When V_O defect in amorphous In-W-Zn oxide, In/W/Zn = 3/1/2 is calculated with HISS (remark: a learned potential made the glass; leaves out levels buried in the valence band; some of its traps are shallow in r2SCAN, and may ionise in a larger cell), the site-to-site standard deviation of the filled Kohn-Sham defect level, q = 0 is 0.60 eV.

When an O vacancy in amorphous In-La oxide (In:La = 5:1) is calculated with HSE06 (relaxed in HSE06) (remark: a learned potential made the glass; probably too shallow; leaves out levels buried in the valence band; some of its traps are shallow in r2SCAN, and may ionise in a larger cell), the site-to-site standard deviation of the filled Kohn-Sham defect level, q = 0 is 0.37 eV.